Simulation summary

Q: What does r2SCAN+rVV10 give for CuHg2GaTe4 in I-4?
A: The C<sub>11</sub> is 66.1 GPa, the C<sub>12</sub> is 42.2 GPa, the C<sub>13</sub> is 42.0 GPa, the C<sub>33</sub> is 63.1 GPa, the C<sub>44</sub> is 26.8 GPa and the C<sub>66</sub> is 27.2 GPa.

Task: estimate the r2SCAN result for β-sodium gallate.
Answer: C<sub>11</sub> 119 GPa, C<sub>12</sub> 86.4 GPa, C<sub>13</sub> 38.7 GPa, C<sub>22</sub> 139 GPa, C<sub>23</sub> 71.2 GPa and C<sub>33</sub> 119 GPa

Task: estimate the r2SCAN result for Y3Si3O10F in P21/c.
Answer: C<sub>44</sub> 54.8 GPa, C<sub>55</sub> 89.8 GPa, C<sub>66</sub> 57.8 GPa, C<sub>15</sub> -4.1 GPa, C<sub>25</sub> -13.2 GPa and C<sub>35</sub> 11.9 GPa

Q: What does r2SCAN give for Mo<sub>4</sub>Ta<sub>3</sub>Ti<sub>2</sub> in No. 164?
A: The C<sub>11</sub> is 272 GPa, the C<sub>12</sub> is 169 GPa, the C<sub>13</sub> is 153 GPa, the C<sub>33</sub> is 320 GPa, the C<sub>44</sub> is 61.0 GPa and the C<sub>14</sub> is -22.0 GPa.

Q: What does r2SCAN give for Al<sub>4</sub>PtIrBa<sub>2</sub> in No. 38?
A: The C<sub>11</sub> is 118 GPa, the C<sub>12</sub> is 50.0 GPa, the C<sub>13</sub> is 39.1 GPa, the C<sub>22</sub> is 153 GPa, the C<sub>23</sub> is 28.7 GPa and the C<sub>33</sub> is 83.6 GPa.

Task: estimate the r2SCAN+rVV10 result for ScK<sub>3</sub>Sb<sub>2</sub> in No. 72.
Answer: C<sub>11</sub> 19.0 GPa, C<sub>12</sub> 12.9 GPa, C<sub>13</sub> 7.6 GPa, C<sub>22</sub> 28.2 GPa, C<sub>23</sub> 14.3 GPa and C<sub>33</sub> 36.9 GPa

Task: estimate the r2SCAN+rVV10 result for Sr<sub>4</sub>S<sub>3</sub> in No. 166.
Answer: C<sub>11</sub> 73.0 GPa, C<sub>12</sub> 23.2 GPa, C<sub>13</sub> 22.2 GPa, C<sub>33</sub> 75.0 GPa, C<sub>44</sub> 16.0 GPa and C<sub>14</sub> 0.2 GPa

Q: What does r2SCAN give for ZrPt<sub>2</sub>O<sub>6</sub> in No. 162?
A: The C<sub>11</sub> is 388 GPa, the C<sub>12</sub> is 197 GPa, the C<sub>13</sub> is 183 GPa, the C<sub>33</sub> is 219 GPa, the C<sub>44</sub> is 133 GPa and the C<sub>15</sub> is 6.4 GPa.